Calculated properties

Crystal	Symmetry	Case	Functional	Result
Zn3MgSe3Te	R3m	Cu replacing Zn (site 3 of 3), 1 out of 12	r²SCAN	a 4.108 Å; length of lattice vector c 40.86 Å; avg. dopant–NN distance (4 neighbors) 2.507 Å; change in average atomic volume -0.934 %
Al3PAs2	I-4m2	Zn replacing Al (next to 2 As and 2 P), 1 out of 15	r²SCAN	a 3.966 Å; length of lattice vector c 16.79 Å; avg. dopant–NN distance (4 neighbors) 2.422 Å; change in average atomic volume -0.104 %
ScIn3S6	R3	-	r²SCAN	a 6.571 Å; length of lattice vector c 17.69 Å
ZrHf4S5Se5	Cm	Bi replacing Se (site 5 of 5), 1 out of 10	r2SCAN+D3(BJ)	a 13.90 Å; b-axis length 3.679 Å; length of lattice vector c 14.21 Å; avg. dopant–NN distance (3 neighbors) 3.034 Å; change in average atomic volume 1.472 %
CuZr6Sb2	P-62m	-	r²SCAN	a 7.729 Å; length of lattice vector c 3.765 Å
Al8Fe5	I-43m	Zn replacing Fe (13-fold site), 1 out of 10	r²SCAN	a 8.813 Å; avg. dopant–NN distance (13 neighbors) 2.756 Å; change in average atomic volume 1.290 %
BaGa	R-3m	-	r²SCAN	a 4.452 Å; length of lattice vector c 27.57 Å
Ba3LaAg4	P4/mmm	-	r²SCAN	a 3.999 Å; length of lattice vector c 16.17 Å; calculated density 6.309 g/cm3; mean nearest-neighbour (NN) spacing 3.389 Å; separation of the closest pair of atoms 3.178 Å
Al4V8CN3	P-3m1	-	r²SCAN	a 2.851 Å; length of lattice vector c 26.29 Å
Ni5PdPtFe	Amm2	Ga replacing Pt, 1 out of 4	PBEsol	a 3.572 Å; b-axis length 7.178 Å; length of lattice vector c 7.275 Å; avg. dopant–NN distance (12 neighbors) 2.544 Å; change in average atomic volume -0.793 %
CaOBr	C2/m	-	r2SCAN+D3(BJ)	a 6.294 Å; b-axis length 4.433 Å; length of lattice vector c 9.273 Å
LiH2AsOF6	Imma	Mn replacing Li, 1 out of 4	HSE06	a 7.755 Å; b-axis length 10.66 Å; length of lattice vector c 6.351 Å; avg. dopant–NN distance (6 neighbors) 2.149 Å; change in average atomic volume 3.707 %
Al2Cu2Co	R3m	Ga replacing Al (next to 9 Al and 3 Co), 1 out of 14	r²SCAN	a 2.684 Å; length of lattice vector c 30.91 Å; avg. dopant–NN distance (12 neighbors) 2.676 Å; change in average atomic volume 0.063 %
Al8Ir2Ti	Immm	Ru replacing Ir, 1 out of 6	r²SCAN	a 3.909 Å; b-axis length 7.570 Å; length of lattice vector c 11.41 Å; avg. dopant–NN distance (10 neighbors) 2.613 Å; change in average atomic volume 0.080 %
TaGeTe4	-	Bi substituting for Ge in a sheet, 1 in 6	r²SCAN	a 3.850 Å; b-axis length 11.10 Å; thickness between the outermost atoms 7.446 Å; avg. dopant–NN distance (4 neighbors) 3.025 Å; per-atom area change ΔA/A0 1.417 %
ZnCaPbS3	Cmcm	-	r²SCAN	a 3.939 Å; b-axis length 13.26 Å; length of lattice vector c 10.77 Å; calculated density 4.828 g/cm3; mean nearest-neighbour (NN) spacing 2.529 Å; average distance from Pb to its 6 nearest neighbors 3.045 Å
HfMnIr2Co2Al2	P-4m2	Ga substituting for Al (8-fold site), 1 in 8	PBEsol	a 4.205 Å; length of lattice vector c 6.093 Å; avg. dopant–NN distance (8 neighbors) 2.556 Å; change in average atomic volume 0.101 %
Al6Ni3Co2Ru	P2/m	-	PBEsol	a 6.316 Å; b-axis length 2.938 Å; length of lattice vector c 8.035 Å; calculated density 6.500 g/cm3; mean nearest-neighbour (NN) spacing 2.465 Å; interaxial angle β in the conventional cell 107.4 degrees
Pt3RuSr2Ge4	P-4m2	Au replacing Pt (4-fold site), 1 out of 9	r²SCAN	a 4.305 Å; length of lattice vector c 10.47 Å; avg. dopant–NN distance (4 neighbors) 2.593 Å; change in average atomic volume 0.518 %
Ga2Ni4TaSc	Amm2	-	r²SCAN	a 7.890 Å; b-axis length 4.015 Å; length of lattice vector c 6.954 Å; calculated density 9.048 g/cm3; mean nearest-neighbour (NN) spacing 2.461 Å; average distance from Ta to its 8 nearest neighbors 2.603 Å
InSb5Te9	Cm	Br replacing Te (site 4 of 9), x_Br = 5.56%	r2SCAN+D3(BJ)	a 20.81 Å; b-axis length 4.257 Å; length of lattice vector c 14.27 Å; avg. dopant–NN distance (3 neighbors) 3.114 Å; change in average atomic volume 0.271 %
Sc3As2Te	C2/m	-	r²SCAN	a 6.878 Å; b-axis length 11.94 Å; length of lattice vector c 3.943 Å; calculated density 5.159 g/cm3; mean nearest-neighbour (NN) spacing 2.718 Å; average distance from Te to its 6 nearest neighbors 2.917 Å
AlGa2InO6	C2/c	-	HSE06	a 9.442 Å; b-axis length 8.990 Å; length of lattice vector c 5.243 Å; calculated density 5.688 g/cm3; mean nearest-neighbour (NN) spacing 1.869 Å; interaxial angle β in the conventional cell 98.20 degrees
Sn2AlPt9	P4/mmm	-	r²SCAN	a 3.981 Å; length of lattice vector c 11.95 Å
TiAgAl3	R3m	-	r²SCAN	a 2.890 Å; length of lattice vector c 33.96 Å
orthorhombic AlAgO2	-	P replacing Al, 1 out of 8	r²SCAN	a 5.400 Å; b-axis length 7.136 Å; length of lattice vector c 5.400 Å; avg. dopant–NN distance (4 neighbors) 1.538 Å; change in average atomic volume 2.159 %
Pt5Rh3	C2	-	r²SCAN	a 5.494 Å; b-axis length 5.494 Å; length of lattice vector c 8.262 Å
CePd2Al2	Cmme	-	PBEsol	a 5.994 Å; b-axis length 6.013 Å; length of lattice vector c 10.30 Å
In2PAs	P3m1	-	r²SCAN	a 4.239 Å; length of lattice vector c 27.86 Å
UCs2O4	I4/mmm	Nb replacing U, 1 out of 5	PBEsol	a 4.310 Å; length of lattice vector c 14.89 Å; avg. dopant–NN distance (2 neighbors) 1.932 Å; change in average atomic volume -2.361 %
Ge3Se2Te	P3m1	Cl replacing Se (site 1 of 2), 1 out of 8	r2SCAN+rVV10	a 4.021 Å; length of lattice vector c 10.55 Å; avg. dopant–NN distance (3 neighbors) 2.814 Å; change in average atomic volume 0.824 %
glaserite-type V2ErK3O8	P-3m1	Ti replacing vanadium, x_Ti = 25%	PBEsol	a 5.886 Å; length of lattice vector c 7.501 Å; avg. dopant–NN distance (4 neighbors) 1.807 Å; change in average atomic volume 0.307 %